{"compound": "In2AlGaSSe3", "space_group": "P3m1", "method": "PBE+D3(BJ)", "calculated electronic band gap [eV]": 0.8}
{"compound": "BaIn4Si3", "space_group": "P4/mmm, #123", "method": "WC", "DOS within ~0.4 eV of EF [states/eV per atom]": 0.497}
{"compound": "HfSiTe4", "space_group": "Cmc21, #36", "method": "PET-MAD-S 1.6 (machine-learned potential)", "E_f [eV/atom]": -0.5}
{"compound": "SnPtSSe3", "space_group": "Pm, #6", "system": "isolated sheet, 2 layers", "method": "PBE+D3(BJ)", "remark": "doubtful", "conduction-band effective mass [m₀]": 1.07}
{"compound": "Hf3ZrN4", "space_group": "C2/m", "system": "(010) surface, 6.4 Å film", "method": "r2SCAN meta-GGA", "average nearest-neighbor distance [Å]": 2.163, "slab thickness d between the centres of the outermost atoms [Å]": 4.762, "minimum atomic pair distance r_min [Å]": 2.138}
{"compound": "β-AlF3", "system": "Sn incorporated on the Al sublattice (Sn_Al) (site 1 of 2), 1 in 6", "method": "DFT (PBE)", "lattice constant a [Å]": 7.174, "unit cell dimension b [Å]": 12.48, "unit-cell parameter c [Å]": 7.436, "mean dopant-site bond length (CN = 6) [Å]": 2.140, "atomic volume change ΔΩ/Ω0 [%]": 6.186}
{"compound": "CrMoO6", "space_group": "Pmc21, #26", "method": "DFT (PBEsol)", "average volume per atom [A^3/atom]": 15}
{"compound": "ZrMo2O8", "space_group": "P-3m1, #164", "system": "isolated sheet, 2 layers", "method": "PET-MAD-S 1.6+D3(BJ) (machine-learned potential)", "cleavage energy [J/m²]": 0.5}